{"formula": "zircon (ZrSiO4)", "case": "H at an interstitial site adjacent to a La-for-Zr substitution (H_i–La_Zr), in its lowest form at each charge", "xc": "HSE06", "remark": "the pair may not be bound; not checked against measurements", "lowest principal value of the elastic dipole (positive if it expands the crystal) (charge -2, Fermi level at the valence band top) [eV]": 26.2, "middle principal value of the elastic dipole (positive if it expands the crystal) (charge -2, Fermi level at the valence band top) [eV]": 29.1, "highest principal value of the elastic dipole (positive if it expands the crystal) (charge -2, Fermi level at the valence band top) [eV]": 33.3}
{"formula": "cubic Sc2O3", "case": "Co at an interstitial site (Co_i), in the lowest form on its migration path", "xc": "r2SCAN", "remark": "the supercell may bias an open shell's anisotropy; not checked against measurements", "lowest principal value of the elastic dipole (positive if it expands the crystal) (charge +1, Fermi level at the valence band top) [eV]": 6.4, "middle principal value of the elastic dipole (positive if it expands the crystal) (charge +1, Fermi level at the valence band top) [eV]": 6.4, "highest principal value of the elastic dipole (positive if it expands the crystal) (charge +1, Fermi level at the valence band top) [eV]": 7.9}